| formula | symmetry | case | theory | result |
|---|---|---|---|---|
| monoclinic CaMgK₂I₆ | Pm, no. 6 | on the lattice of CaMgTl2I6 | r2SCAN+rVV10 | mean nearest-neighbour distance 3.045 Å; average first-shell bond length around the K site 3.630 Å |
| monoclinic HfZrPtS₆ | Cm, no. 8 | on the lattice of HfZrPtSe6 | r2SCAN+rVV10 | mean nearest-neighbour distance 2.490 Å; average S-site bond length (3 nearest neighbors) 2.533 Å |